Calculated properties

1. TiTaNbC3 (#156): r2SCAN E_form -0.9 eV/atom
2. ZrGe2Si3N8 (#6): LDA E_form -1.1 eV/atom